Computed values

SrCo2Ga9 in P6/mmm by r²SCAN → bulk modulus 87 GPa
Sc3MgAl12 in P4/mmm by r²SCAN → elastic stiffness constant C11 176 GPa, elastic stiffness constant C12 47.9 GPa, elastic stiffness constant C13 45.5 GPa, elastic stiffness constant C33 171 GPa, elastic stiffness constant C44 62.3 GPa, elastic stiffness constant C66 70.6 GPa
La2Rh4Sn3Ge in P-4m2 by r²SCAN → mean Bader atomic volume of lanthanum 22.2 Å³, mean Bader atomic volume of rhodium 21.9 Å³, mean Bader atomic volume of tin 20.4 Å³, mean Bader atomic volume of germanium 18.2 Å³
GdCuAl3 in I4mm by r²SCAN → electric field gradient V_zz at Gd 7.82 ×10²¹ V/m², Gd-site field-gradient asymmetry parameter 0.01, magnitude of the Gd quadrupole coupling constant 240 MHz, Gd NQR frequency ν_NQR (highest line) 120 MHz, electric field gradient V_zz at Cu 0.75 ×10²¹ V/m², Cu-site field-gradient asymmetry parameter 0.02
NaAg2CeBr6 in R3 by r2SCAN+U shifted to the HSE06 gap → optical absorption edge at 1 μm⁻¹ (direct transitions only) 3.66 eV, theoretical absorption edge offset above E_g 0.12 eV, optical absorption edge at 10 μm⁻¹ (direct transitions only) 5.12 eV, direct absorption coefficient at 589 nm 0.00 per μm, maximum theoretical PV efficiency for a 0.5-micrometer-thick absorber (direct absorption only) 0.5 %
RbPaIrO6 in Imma by r²SCAN → Ir spin moment magnitude (with SOC) 0.85 Bohr magnetons, total m_s (with SOC) 0.08 μB per formula unit
Ba2IrAuGe in P4/nmm by r²SCAN → d_NN(Ir–Ge) 2.51 angstrom, d_NN(Ba–Au) 3.12 angstrom, d_NN(Ba–Ge) 3.43 angstrom
Bi4NiS7 in C2/m by HSE → theoretical bandgap 1.76 eV